DFT results

formula; symmetry; system; functional; remark; result
tetragonal hafnium germanate; P4/nbm, tetragonal; -; HSE06; -; 50th-percentile optical transition energy 11.42 eV
ZnO; Pm-3n; -; PBEsol; -; 50th-percentile optical transition energy 6.855 eV
rhombohedral lead hafnium oxide; R-3c, rhombohedral; -; PBEsol; -; 50th-percentile optical transition energy 6.067 eV
tetragonal copper cadmium germanium selenide; -; -; r²SCAN; -; 50th-percentile optical transition energy 2.963 eV
beta-cristobalite-type GeO2; I-42d; -; RS-DDH; -; 50th-percentile optical transition energy 14.84 eV
orthorhombic Ag2CdGeS4; Pmn21, orthorhombic; -; CAM-B3LYP; -; 50th-percentile optical transition energy 9.790 eV
orthorhombic YGa2ScN4 (yttrium gallium scandium nitride); Pmm2, orthorhombic; -; HSE06; -; 50th-percentile optical transition energy 7.317 eV
rhombohedral SiSbS3; R-3, rhombohedral; -; HSE06+D3(BJ); -; 50th-percentile optical transition energy 4.694 eV
monoclinic Ge8Se2TeS5; Cm, monoclinic; -; HSE06; doubtful; 50th-percentile optical transition energy 2.232 eV
monoclinic Mg4SnSeS2Te2; Pm, monoclinic; -; HSE03; -; 50th-percentile optical transition energy 4.421 eV
monoclinic Se2Te; C2, monoclinic; -; M06-2X; doubtful; 50th-percentile optical transition energy 4.821 eV
Ca3TeC3; P-6m2; -; rSCAN; -; 50th-percentile optical transition energy 5.075 eV
orthorhombic Bi2GeO5; Cmc21, orthorhombic; -; HSE06; -; 50th-percentile optical transition energy 8.131 eV
Si; P43212; -; r²SCAN; -; 50th-percentile optical transition energy 3.275 eV
wurtzite carborundum; -; Ge(Si), on 1 of 24 sublattice sites; PBEsol; -; 50th-percentile optical transition energy 7.075 eV
monoclinic NaAgAlBS4; C2, monoclinic; -; HSE06+BSE; -; 50th-percentile optical transition energy 6.362 eV
cubic Mg4TeSe3; Pm-3m, cubic; -; r²SCAN; -; "50th-percentile optical transition energy 5.891 eV; ΔE_mix vs. Fm-3m MgSe and Fm-3m MgTe 47.25 meV/atom"
tetragonal Sc2VAsO8; I-4m2, tetragonal; -; DSH; -; 50th-percentile optical transition energy 10.38 eV
monoclinic Na2Sb2SeS3; Pm, monoclinic; -; HSE06+BSE; -; 50th-percentile optical transition energy 3.560 eV
orthorhombic ScInCrO6 (scandium indium chromium oxide); Fmm2, orthorhombic; -; GW (G0W0@r2SCAN); -; 50th-percentile optical transition energy 7.764 eV
cadmium germanium diphosphide chalcopyrite; -; -; HSE06; -; 50th-percentile optical transition energy 4.632 eV
orthorhombic Mg4Ag2InGaS8; Amm2, orthorhombic; -; evGW0@r2SCAN; -; 50th-percentile optical transition energy 8.051 eV
monoclinic CsHg2TlTe2Se2; C2, monoclinic; -; r²SCAN; -; "50th-percentile optical transition energy 3.949 eV; ΔE_mix vs. I222 CsHg2TlTe4 and I222 CsHg2TlSe4 7.650 meV/atom"
BaO2; Pnma; -; HSE06; -; 50th-percentile optical transition energy 10.95 eV